DFT results

Crystal  Space group  System  Functional  Remark  Result  experiment
Co<sub>3</sub>CuSe<sub>4</sub>S<sub>4</sub>  C2/m  -  GGA-PBEsol  -  volume per atom 16.1 Å3/atom  -
HfPdCuIn  F-43m  -  r²SCAN  -  bulk elastic modulus 152 GPa  -
CuCl2  P21/c  -  r²SCAN+rVV10  -  mass per unit volume 3.624 g/cm^3; average distance from each atom to its closest neighbor 2.291 Å; unit-cell parameter a 5.628 Å; cell length b 3.669 Å; unit-cell parameter c 5.981 Å; cell angle beta (conventional cell) 94.07 deg  CuCl2 (C2/m): density 3.39 g/cm³ (293 to 298 K)
RhAgNiAl<sub>5</sub>  P3m1  at 4 GPa  GGA-PBEsol  -  electronic density of states near the Fermi level (within about 0.2 eV) 0.223 states/eV per atom  -
Au<sub>9</sub>InSn<sub>2</sub>  P-6m2  -  GGA-PBEsol  -  electronic density of states near the Fermi level (within about 0.4 eV) 0.322 states/eV per atom  -
Li14Mn2O9  P-3  -  r²SCAN  -  volume per atom 9.3 Å3/atom  -
ordered GeSe<sub>0.25</sub>Te<sub>0.75</sub>  Cm  -1.2% biaxial strain in the (001) plane  PET-OMAD-S (machine-learned potential)  -  elastic strain energy 1.325 meV atom⁻¹; average in-plane normal stress (+ tensile, − compressive) -0.695 GPa  -
Ir<sub>3</sub>Pt<sub>2</sub>Al<sub>5</sub>  P4/mmm  +1% biaxial strain in the (001) plane  GGA-PBEsol  -  volume per atom 13.8 Å3/atom  -
TaCo<sub>2</sub>Al<sub>5</sub>  I4/mmm  at 6 GPa  r²SCAN  -  unit-cell parameter a 3.851 Å; unit-cell parameter c 14.05 Å; mass per unit volume 6.911 g/cm^3; average distance from each atom to its closest neighbor 2.451 Å  -
ordered TaGa<sub>0.75</sub>Al<sub>0.25</sub>  Pmm2  +1.5% uniaxial strain along [001]  HISS+SOC  -  electronic density of states near the Fermi level (within about 0.2 eV) 0.156 states/eV per atom; elastic strain energy 2.744 meV atom⁻¹; longitudinal stress in uniaxial tension (+) or compression (−) 3.359 GPa  -
TiSn<sub>2</sub>S<sub>3</sub>Se<sub>3</sub>  R3  -  MACE-MPA-0 (machine-learned potential)  doubtful: it includes the strain energy of another functional's geometry  formation enthalpy -0.58 eV atom⁻¹  -
Cu<sub>4</sub>Zn<sub>2</sub>SnGeSe<sub>8</sub>  C2  at 0.5 GPa  TPSSh  -  computed smallest valence-to-conduction band gap at the same k-point 0.735 eV  -
Hg<sub>2</sub>Zn<sub>3</sub>SSe<sub>4</sub>  R3m  -  HSE06  -  computed energy band gap 0.93 eV  -
TiSOCl<sub>6</sub>  P-1  -3% biaxial strain in the (001) plane, other dimensions held  r²SCAN+rVV10  -  computed energy band gap 2.59 eV  -
Cd6S5Te  R3  +1% uniaxial strain along [1-100]  Stillinger-Weber (force field)  -  volume per atom 26.4 Å3/atom  -
C<sub>8</sub>H<sub>4</sub>N<sub>2</sub>S<sub>2</sub>  P2<sub>1</sub>/c  at 6 GPa  rVV10  -  computed smallest valence-to-conduction band gap at the same k-point 2.540 eV  -